DFT (PBEsol) run on Pb8Sb4OH2 in I4/mmm finished: D_calc = 9.322 g/cm3, ⟨d_NN⟩ = 2.619 Å, a-axis length = 4.754 Å, cell length c = 34.09 Å, d_avg (Pb site to first-shell neighbours) = 2.482 Å